DFT results

Q: What does r²SCAN give for K3EuV2O8 (P21/m)?
A: The Pugh's ductility index (B/G) is 2.01, the longitudinal sound velocity vL is 4.54 km/s, the vt is 2.49 km/s, the mean acoustic wave velocity is 2.77 km/s, the Debye temp. is 330 K and the theoretical minimum κL is 0.85 W m-1 K-1.

Q: What does r²SCAN give for Ba2Ga3Al4Si (P-4m2) (remark: metallic, and in good metals electrons carry most of the heat)?
A: The Pugh's ductility index (B/G) is 1.42, the longitudinal sound velocity vL is 4.92 km/s, the vt is 2.97 km/s, the mean acoustic wave velocity is 3.28 km/s, the Debye temp. is 346 K and the theoretical minimum κL is 0.76 W m-1 K-1.

Task: estimate the r²SCAN result for Na2SiAs2 (Ibam).
Answer: Pugh's ductility index (B/G) 2.60, longitudinal sound velocity vL 3.82 km/s, vt 1.92 km/s, mean acoustic wave velocity 2.16 km/s, Debye temp. 223 K and theoretical minimum κL 0.51 W m-1 K-1

Task: estimate the r²SCAN result for NdPdZn (P-62m) (remark: metallic, and in good metals electrons carry most of the heat).
Answer: Pugh's ductility index (B/G) 3.13, longitudinal sound velocity vL 3.85 km/s, vt 1.82 km/s, mean acoustic wave velocity 2.05 km/s, Debye temp. 222 K and theoretical minimum κL 0.55 W m-1 K-1